Calculated properties

According to r2SCAN, hexagonal ThSe in P63/mmc, no. 194 has a magnetic moment of 0.0 μB/atom. According to r2SCAN, AlAs has a magnetic moment of 0.0 μB/atom. At the HSE06 level, trigonal InTiO3 in P-31m, no. 162 shows a magnetic moment of 0.0 μB/atom. According to r2SCAN, hexagonal Sr3Mg3CuTl2 in P-62m, no. 189 has a magnetic moment of 0.1 μB/atom.